## TaMo3Se5S3, sheet
PBE results
remark: doubtful
DOS within ~0.4 eV of E_F: 0.366 states/eV per atom

## CaF2-type cobalt disilicide, Ga replacing Si (Ga_Si), 1-in-16 replacement
PBE results
DOS within ~0.4 eV of E_F: 0.414 states/eV per atom

## BaTi₂As₂O [P4/mmm], neutral As vacancy (V_As), simulation box of 24 atoms
PBEsol results
DOS within ~0.4 eV of E_F: 0.688 states/eV per atom

## cobalt(II,III) sulfide [I4₁/amd], neutral Co vacancy (V_Co) (4-fold site), simulation box of 28 atoms
r2SCAN results
DOS within ~0.4 eV of E_F: 0.568 states/eV per atom

## ordered Ge₀.₁₂₅Si₀.₈₇₅ [R3], neutral Ge vacancy (V_Ge), simulation box of 32 atoms
PBEsol results
DOS within ~0.4 eV of E_F: 0.185 states/eV per atom

## TiHfCN [R3m], neutral Hf vacancy, 28-atom cell
BLYP results
DOS within ~0.4 eV of E_F: 0.218 states/eV per atom

## CuAl2-type Zr₂Fe, neutral Fe self-interstitial (Feᵢ), simulation box of 24 atoms
r2SCAN results
DOS within ~0.4 eV of E_F: 0.891 states/eV per atom

## SnHgSeTe [Pm], under -1.6% of biaxial strain in the (100) plane ({100} on the underlying tetragonal axes)
LDA results
remark: doubtful
DOS within ~0.4 eV of E_F: 0.348 states/eV per atom

## AISe [P4/nmm], Mn replacing Ag (Mn_Ag), 1-in-8 replacement
PBEsol results
DOS within ~0.4 eV of E_F: 0.296 states/eV per atom
spin polarization P close to the Fermi level: 6.94 %
net spin magnetic moment per cell: 4.118 Bohr magnetons
maximum atom-resolved spin moment: 3.783 Bohr magnetons

## NbWC₂ [P6̄m2], P replacing C (P_C) (next to 3 Nb and 3 W), 1-in-16 replacement
PBEsol results
DOS within ~0.4 eV of E_F: 0.364 states/eV per atom

## ZrMoS4 [P-6m2], Br substituting for S (next to 3 Zr), 1 in 16
vdW-DF-C09 results
remark: doubtful
DOS within ~0.4 eV of E_F: 0.268 states/eV per atom

## Zr3C2N [P-31m], S substituting for C (site 1 of 3), 1 in 12
PBEsol results
DOS within ~0.4 eV of E_F: 0.345 states/eV per atom

## Mg₅In [P6̄2m], neutral Mg vacancy (V_Mg) (next to 3 In and 9 Mg), simulation box of 36 atoms
LAK results
DOS within ~0.4 eV of E_F: 0.347 states/eV per atom

## NbWSe2Te2 [P-6m2], Br substituting for Se, 1 in 8
r2SCAN results
DOS within ~0.4 eV of E_F: 0.567 states/eV per atom

## CSi₃ [P4̄m2], neutral Si vacancy (V_Si) (next to 4 Si), simulation box of 32 atoms
GFN1-xTB (tight binding) results
DOS within ~0.4 eV of E_F: 0.080 states/eV per atom

## dibarium nitride [R3̄m]
PBE results
DOS within ~0.4 eV of E_F: 0.542 states/eV per atom

## ZnPb [P4/mmm]
PBEsol results
remark: doubtful: the k-mesh, or the interpolation on it, may be too coarse
DOS within ~0.4 eV of E_F: 0.436 states/eV per atom

## ZrV₂ [I4₁/amd], with +2.4% equibiaxial strain applied parallel to (001)
optB86b-vdW results
DOS within ~0.4 eV of E_F: 1.789 states/eV per atom

## Pt₃SeS₅ [P3m1], neutral S vacancy (V_S) (site 3 of 5), simulation box of 36 atoms
PBE+D3(BJ) results
DOS within ~0.4 eV of E_F: 0.220 states/eV per atom

## WReS₄, two-dimensional structure
SCAN results
DOS within ~0.4 eV of E_F: 0.358 states/eV per atom

## Sb2AsS2 [C2/m], neutral S-on-As antisite, 30-atom cell
PBE+D3(BJ) results
DOS within ~0.4 eV of E_F: 0.122 states/eV per atom

## NbSnS₂Se₂ [P2/m], N replacing S (N_S), 1-in-8 replacement
optB88-vdW results
DOS within ~0.4 eV of E_F: 0.292 states/eV per atom

## ordered CdS₀.₅Se₀.₅ [R3̄m], I replacing Se (I_Se), 1-in-7 replacement
PBE results
DOS within ~0.4 eV of E_F: 0.077 states/eV per atom

## Au₂Ag [Immm], neutral Au vacancy (V_Au), simulation box of 27 atoms
PBEsol results
DOS within ~0.4 eV of E_F: 0.244 states/eV per atom